| Formula | Symmetry | Case | Functional | Result |
|---|---|---|---|---|
| CuAl3 | C2/m | - | r2SCAN | lattice constant a 9.039 Å; lattice constant b 2.771 Å; lattice constant c 4.783 Å |
| Ge3Si4 | #160 | P dopant on a Si site (site 3 of 8), doped with 4.17% phosphorus | PBEsol | lattice constant a 3.914 Å; lattice constant c 66.62 Å; mean distance from the doped site to its 4 nearest neighbours 2.356 Å; change in volume per atom -0.475 % |
| intermetallic BeTiNi2 | #123 | W dopant on a Ti site, doped with 12.5% tungsten | PBEsol | lattice constant a 2.590 Å; lattice constant c 6.373 Å; mean distance from the doped site to its 12 nearest neighbours 2.600 Å; change in volume per atom 0.038 % |
| half-Heusler TiNiSi | - | - | PBEsol | lattice constant a 5.516 Å; density 5.328 g/cm³; mean distance to the nearest neighbour 2.389 Å; shortest distance between two atoms 2.389 Å |
| Ga2GeSiO7 | #8 | - | PBEsol | lattice constant a 6.161 Å; lattice constant b 8.247 Å; lattice constant c 4.842 Å; density 4.896 g/cm³; mean distance to the nearest neighbour 1.733 Å; β of the conventional cell 103.8 ° |
| ordered Li0.8Na0.2F | #139 | Cd dopant on a Li site (site 1 of 2), 1 of 20 replaced | PBEsol | lattice constant a 3.028 Å; lattice constant c 21.17 Å; mean distance from the doped site to its 6 nearest neighbours 2.365 Å; change in volume per atom 6.150 % |
| ordered Mg0.25Cd0.5Zn0.25S | #6 | Cl dopant on a S site (next to 1 Cd, 2 Mg and 1 Zn), biaxial ε_∥ = -1.2% in (001) ∥ {10-10}_hex of the parent lattice, 12.5% Cl-doped | PBEsol | lattice constant a 6.464 Å; lattice constant b 3.950 Å; lattice constant c 7.315 Å; mean distance from the doped site to its 4 nearest neighbours 2.887 Å; change in volume per atom 3.821 % |
| ordered In0.75Ga0.25As0.5Sb0.5 | #6 | - | PBEsol | lattice constant a 6.200 Å; lattice constant b 5.575 Å; lattice constant c 6.249 Å |
| Pt3S2Se4 | #12 | - | r²SCAN+rVV10 | lattice constant a 12.47 Å; lattice constant b 3.663 Å; lattice constant c 8.294 Å |
| ordered Ge0.75Si0.25O2 | #47 | - | r2SCAN | lattice constant a 2.827 Å; lattice constant b 6.147 Å; lattice constant c 6.183 Å |
| CuO (copper oxide) | #131 | - | PBE | lattice constant a 2.952 Å; lattice constant c 5.161 Å |
| ZrN (zirconium nitride) | #194 | Ti dopant on a Zr site, 1 of 18 replaced | r2SCAN | lattice constant a 3.174 Å; lattice constant c 5.477 Å; mean distance from the doped site to its 6 nearest neighbours 2.246 Å; change in volume per atom -1.045 % |